{"compound": "Co3MoN4", "space_group": "P-43m", "system": "(111) surface, no spin", "method": "PBEsol", "surface energy [J/m2]": 1.13}
{"compound": "AuZn", "space_group": "P31m", "system": "(10-10) face", "method": "r2SCAN", "surface energy [J/m2]": 0.94}
{"compound": "CuAl3Te5", "space_group": "P1", "system": "(0 1 0) face", "method": "r²SCAN+rVV10", "remark": "may be polar", "surface energy [J/m2]": 0.61}
{"compound": "CaBe4CN2", "space_group": "P-3m1", "system": "(10-12) face", "method": "r2SCAN", "surface energy [J/m2]": 0.67}
{"compound": "Pd2PtCuHg2", "space_group": "P4mm", "system": "(106) surface", "method": "r2SCAN", "surface energy [J/m2]": 1.14}
{"compound": "VCr2C", "space_group": "Cmcm", "system": "(0 4 1) face, ISPIN = 1", "method": "r2SCAN", "surface energy [J/m2]": 3.18}
{"compound": "C14 Laves phase TaFe2", "system": "(21-30) face", "method": "r2SCAN", "surface energy [J/m2]": 3.01}
{"compound": "ZnGaAlAs2S", "space_group": "P3m1", "system": "(01-13) surface", "method": "r2SCAN", "remark": "may be polar", "surface energy [J/m2]": 0.78}